## W [Im-3m], Sn on W's site at the ⟨100⟩ edge dislocation, Burgers vector ⟨100⟩, line along ⟨011⟩, glide plane (011), one defect per 8.9 Å of line
RPBE on PBEsol geometries results
remark: the same calculation in r2SCAN missed its lab check
binding energy to the dislocation (positive if they attract): 1.76 eV